Computed values

| crystal | symmetry | case | theory | remark | highest phonon wavenumber at q = 0 (without LO–TO splitting) [1/cm] |
|---|---|---|---|---|---|
| Ca₄AuCu intermetallic | I422 | +1% biaxial strain in the (001) plane | PBEsol | without LO-TO splitting | 189 |